Computed values

S at a vacancy trap on the Co sublattice of CoSi (#198) was studied in RPBE on rescaled r2SCAN geometries (remark: not checked against measurements; the small cell strains the interstitial, raising its energy), where its common logarithm of the vacancy content per matrix atom that puts half of the S in S–vacancy complexes at 100 °C equals -41.2, its common logarithm of the vacancy content per matrix atom that puts half of the S in S–vacancy complexes at 400 °C equals -23.2 and its common logarithm of the vacancy content per matrix atom that puts half of the S in S–vacancy complexes at 800 °C equals -14.8.
Within r2SCAN+rVV10 on rescaled r2SCAN geometries, S at a vacancy trap on the Al sublattice of Ru2Al3 (#139) (lowest-energy Al site) (remark: not checked against measurements) is found to have a common logarithm of the vacancy content per matrix atom that puts half of the S in S–vacancy complexes at 100 °C of -66.1, a common logarithm of the vacancy content per matrix atom that puts half of the S in S–vacancy complexes at 400 °C of -37.0 and a common logarithm of the vacancy content per matrix atom that puts half of the S in S–vacancy complexes at 800 °C of -23.5.
S at a vacancy trap on the Al sublattice of RhAl (#221) was studied in r2SCAN+rVV10 on rescaled r2SCAN geometries (remark: not checked against measurements; the small cell strains the interstitial, raising its energy), where its common logarithm of the vacancy content per matrix atom that puts half of the S in S–vacancy complexes at 100 °C equals -50.3, its common logarithm of the vacancy content per matrix atom that puts half of the S in S–vacancy complexes at 400 °C equals -28.2 and its common logarithm of the vacancy content per matrix atom that puts half of the S in S–vacancy complexes at 800 °C equals -18.0.